Computed values

Compound; Symmetry; Theory; Harmonic average of the effective mass of holes over crystal directions [mₑ]
Cd2SSe; P3m1, #156; PBE; 0.290